Simulation summary

[r2SCAN] Sc2Pd3Ga [P-3m1]: density = 7.99 g/cm³, energy above competing phases = 31 meV/atom, cohesive energy = 4.74 eV/atom, states at Fermi level = 0.53 per eV per atom
[r2SCAN] Fe4AlSi3 [P4/mmm]: density = 6.69 g/cm³, energy above competing phases = 1 meV/atom, cohesive energy = 4.83 eV/atom, states at Fermi level = 0.26 per eV per atom
[r2SCAN] Tc5Si3 [#140]: density = 8.97 g/cm³, energy above competing phases = 24 meV/atom, cohesive energy = 6.09 eV/atom, states at Fermi level = 0.82 per eV per atom; vs lab value: Tc5Si3 (phase not stated): density = 8.968 g/cm³ (X-ray)
[r2SCAN] Cr23C6-type Fe23B6: density = 7.44 g/cm³, energy above competing phases = 33 meV/atom, cohesive energy = 5.10 eV/atom, states at Fermi level = 0.51 per eV per atom; vs lab value: density = 7.38 g/cm³ (cubic)
[r2SCAN] 3R-YCuO2: density = 5.00 g/cm³, energy above competing phases = 21 meV/atom, cohesive energy = 6.00 eV/atom
[r2SCAN+rVV10] Sr3Pd3Sn [Cmcm]: density = 6.42 g/cm³, energy above competing phases = 47 meV/atom, cohesive energy = 3.91 eV/atom, states at Fermi level = 0.51 per eV per atom
[r2SCAN+rVV10] double perovskite Ba2MgMoO6: density = 6.21 g/cm³, energy above competing phases = -49 meV/atom, cohesive energy = 5.90 eV/atom
[r2SCAN] Y2FeCo2 [#71]: density = 6.46 g/cm³, energy above competing phases = 56 meV/atom, cohesive energy = 4.55 eV/atom, states at Fermi level = 0.65 per eV per atom
[r2SCAN] MgCrB4 [#55]: density = 3.67 g/cm³, energy above competing phases = -21 meV/atom, cohesive energy = 5.27 eV/atom
[r2SCAN] CaCu4Al8 [#139]: density = 4.33 g/cm³, energy above competing phases = -2 meV/atom, cohesive energy = 3.86 eV/atom, states at Fermi level = 0.20 per eV per atom
[PBEsol] BaAg3Al5 [#63]: density = 5.36 g/cm³, energy above competing phases = 12 meV/atom, states at Fermi level = 0.34 per eV per atom
[r2SCAN] AuCrS2 [R-3m]: density = 6.74 g/cm³, energy above competing phases = -62 meV/atom, cohesive energy = 3.96 eV/atom
[r2SCAN+rVV10] Bi3ScS6 [R-3]: density = 5.51 g/cm³, energy above competing phases = 61 meV/atom, cohesive energy = 3.84 eV/atom
[r2SCAN+rVV10] KSbS2 [C2/c]: density = 3.26 g/cm³, energy above competing phases = -24 meV/atom, cohesive energy = 3.34 eV/atom; vs lab value: density = 3.19 g/cm³ (direct density measurement)
[r2SCAN] Mg2AsN3 [#36]: density = 3.83 g/cm³, energy above competing phases = -139 meV/atom, cohesive energy = 4.10 eV/atom
[r2SCAN+rVV10] ThSn2 [#63]: density = 9.22 g/cm³, energy above competing phases = -47 meV/atom, cohesive energy = 5.05 eV/atom, states at Fermi level = 0.34 per eV per atom